First-principles data

According to PBEsol on HSE06 geometries, the C–vacancy complex (CAl–VAl) in alpha-Al2O3 (charge +1, spin 3/2, about C1 symmetry, nucleus: Al with 6 O at 1.83 to 1.98 Å, 1.87 Å from the atom with the most spin) (remark: a state with opposed spins is lower; the ground state is unsure) has a ²⁷Al CQ of -2.50 MHz and a spin density integrated over the atom's Voronoi cell of -0.004 electrons.

According to rev-vdW-DF2, substitutional In at a site 3.6 Å below the Cu(100) surface (remark: this method missed its lab check on pure metals) has a substitution energy E_sub with InH3 gas minus 3/2 H2 as the In reservoir and solid Cu as the Cu reservoir of -1.75 eV and a segregation energy relative to the equivalent site 5.4 Å below the surface (negative if this site is favored) of 0.00 eV.

At the r²SCAN + a Boltzmann size-effect model level, GaLi2Rh (F-43m) (monocrystalline with (110) top facet, current flow in the plane of that facet and normal to [1-10], zero surface specularity) (remark: not checked against measurements; its bulk resistivity comes from a calculation that missed its lab check) shows a ρ_film (5 nm, 295 K) of 17.3 μΩ-cm, a ρ_film (10 nm, 295 K) of 13.1 μΩ-cm and a ρ_film (20 nm, 295 K) of 10.6 μΩ-cm.

According to transition-state theory on HSE06-D3(BJ)//r²SCAN+rVV10, the reaction Mo(CO)6 → Mo(CO)5* + CO at a full inhibitor layer of pivalic acid (bound by tBuCOOH + NH2* → C5H9O2* + NH3; 3.4 per nm²) on amorphous Si3N4 with 4.3 NH2 and 4.3 NH per nm² (1.16 nm² cell, gas at 10 Pa) (remark: not checked against measurements; from a constrained structure, not a true saddle; its edge-sharing tetrahedra may be unusually reactive; one patch of a glass that a learned potential made; the final products' energy is unknown; the slab has a lower form; with estimated vibrations) has a log10 of the net rate per site in s⁻¹ at 150 °C, ignoring competing reactions of -71.7, a log10 of the net rate per site in s⁻¹ at 250 °C, ignoring competing reactions of -58.1 and a log10 of the net rate per site in s⁻¹ at 350 °C, ignoring competing reactions of -48.8.

At the r²SCAN level, a Ga atom (bonded to 4 O; 3.52 Å from the defect) at an O vacancy holding two H (charge +2; as one H on metal and a hydroxyl; the missing O was bonded to 1 In and 2 Ga; nearest metals Ga at 1.7 Å, In at 2.2 Å, Ga at 2.5 Å, Zn at 3.0 Å and Ga at 3.5 Å) in InGaZnO4 (amorphous, low density, 5.53 g/cm³) (remark: such values missed their lab check; a learned potential made the glass) shows a ⁷¹Ga C_Q of 12.8 MHz and a quadrupolar asymmetry of 0.58.

At the RPBE on r²SCAN+rVV10 geometries level, one Ta atom on free-standing pristine monolayer 1H-MoS2 (remark: not checked against measurements; a trap on the path costs more to leave) shows a barrier to cross the sheet from its landing position of 2.00 eV.

According to RPBE, diffusion of nickel along the Σ3 (111)[1-10] symmetrical tilt grain boundary in face-centered cubic aluminum (remark: the same calculation in r2SCAN missed its lab check) has a diffusion activation energy along [1-10], including any defect formation of 1.35 eV, a diffusion activation energy along [11-2], including any defect formation of 1.35 eV, a minimum activation energy over directions, referenced to bulk diffusion of -0.09 eV and an Ea,gb(min) − Ea,bulk + ΔE_seg of -0.08 eV.

At the r²SCAN+rVV10 level, beryllium substituting for gallium at the 180-degree domain wall on (10-10) in wurtzite GaN (inversion domain boundary of zigzag IDB* type, charge state -1, wall area per defect 99 Å²) (remark: not checked against measurements; uncorrected for its images' field, which can attract the wall) shows an Eb to the domain wall (positive if attractive) of 0.146 eV and a magnitude of the energy change of the defect from one domain to the other of 0.000 eV.